formula; symmetry; case; theory; result
tiemannite (HgSe); -; Ir_Hg, sublattice concentration 1/16; DFT (r2SCAN); "lattice constant a 6.155 Å; mean distance from the doped site to its 4 nearest neighbours 2.413 Å; change in volume per atom -1.351 %"
alpha-cristobalite GeO2; P41212; Sc substituting for Ge, 1 in 8; DFT (r2SCAN); "lattice constant a 5.198 Å; lattice constant c 7.063 Å; mean distance from the doped site to its 4 nearest neighbours 1.960 Å; change in volume per atom 7.711 %"
Pt₂Pd₇; P-62m; -; DFT (r2SCAN); "lattice constant a 7.651 Å; lattice constant c 2.695 Å"
BaAu₂GeTe₄; I222; -; hybrid DFT (HSE06); "lattice constant a 7.218 Å; lattice constant b 8.575 Å; lattice constant c 8.878 Å; density 6.735 g/cm³; mean distance to the nearest neighbour 2.731 Å; shortest distance between two atoms 2.603 Å"